{"compound": "InGaAsSb", "space_group": "R3m", "system": "(11-20) surface, 4.4 Å film", "method": "PET-MAD-S 1.6+D3(BJ) (machine-learned potential)", "surface energy per unit area [J m-2]": 0.58}
{"compound": "TiWC₂(11-20)", "space_group": "R-3m, #166", "system": "6.1 Å thick film", "method": "PBE", "vacuum work function [eV]": 4.21}
{"compound": "WTiCS", "space_group": "P-6m2, #187", "system": "neutral W-site vacancy (V_W), 32-atom supercell", "method": "PBEsol", "average outward breathing displacement of the defect's nearest neighbours [Å]": -0.035, "maximum change in position of a host atom [Å]": 0.144}
{"compound": "FePt2Ni", "space_group": "P4/mmm", "system": "(110) surface, 5.8 Å film", "method": "LDA", "remark": "doubtful: it includes the strain energy of another functional's geometry", "surface energy per unit area [J m-2]": 2.89}